Simulation summary

molybdenum mononitride (No. 62), beryllium diffusing by the vacancy mechanism, substituting for Mo, with an Mo vacancy partner, cell setting b < c < a by RPBE on r2SCAN geometries (remark: not checked against measurements; the perfect host can distort, which makes this less sure; a structure wasn't relaxed in its final electronic state) => solute-vacancy binding energy (positive if they attract) 1.06 eV
HfO2 in the tetragonal P42/nmc structure with Gd replacing 6.25% of the cations, charge-balanced by vacancies on 1.56% of the O sites, ε_xx = ε_yy = +2% referred to the polar phase's (001) plane, this phase's own lowest-energy orientation, one SQS realization, Hf30Gd2O63 by HSE06 on r2SCAN+rVV10 geometries (remark: not checked against measurements; the tetragonal cell is distorted, and is tetragonal only on average; 4f levels left out) => highest filled level relative to the polar Pca21 film's (aligned at the anions) -0.01 eV, lowest empty level relative to the polar Pca21 film's (aligned at the anions) 1.11 eV
interstitially incorporated Pt in amorphous HfO2, E_F at midgap by r2SCAN+rVV10 on r2SCAN geometries (remark: not checked against measurements; a learned potential made the glass) => most stable charge state 0.00 e
amorphous HfO2 with 6.7 OH groups/nm², N atom (in C8H24N4Ta; bonded to 2 C and Ta, and to Hf of the surface) of the adsorbed product of the step O-H* + Ta(NMe2)5 → O-Ta(NMe2)4* + HNMe2, coverage 0.84 × 10¹⁴ cm⁻² by r2SCAN on r2SCAN+rVV10 geometries (remark: one small patch, and a learned potential made the glass; the product may have lower forms) => Bader charge of N (ground state) -1.27 e, Bader charge of N (with the core hole, counting its charge) -1.21 e, adsorbate's gain of Bader electrons with the core hole (which overstates the charge transfer) 0.18